DFT results

| crystal | symmetry | functional | remark | r2SCAN+U anisotropy ratio (max/min) of the lattice thermal conductivity at 300 K | r2SCAN+U phonon thermal conductivity at 300 K in the direction of poorest heat conduction [W/mK] | directionally averaged κL at 300 K (BTE, r2SCAN+U) [W/mK] |
|---|---|---|---|---|---|---|
| LiFe2F7 | P21/c | Boltzmann equation in r²SCAN+U | without scattering by spins | 1.6 | 2.04 | 2.60 |